DFT results

- Y2FeBr2 (space group P-3m1): r²SCAN+rVV10 E_f -0.99 eV/atom
- intermetallic ScNi₂Al (space group P6₃/mmc): r2SCAN E_f -0.58 eV/atom
- actinium bromide AcBr₃ (space group P6₃/m): r2SCAN E_f -2.40 eV/atom
- ordered Ba₁.₅Ca₁.₅Sb₂ (space group Pmc2₁): r2SCAN E_f -1.19 eV/atom
- silver gold selenide AgAu₃Se₂ (space group R3̄m): HSE06 E_f -0.06 eV/atom
- yttrium beryllium carbide YBeC₂ (space group Pbam): r2SCAN E_f -0.24 eV/atom
- intermetallic Pd₄Pt₃Cu₄ (space group Immm): r2SCAN E_f -0.09 eV/atom
- MgAgAu (space group P63/mmc): r2SCAN E_f -0.37 eV/atom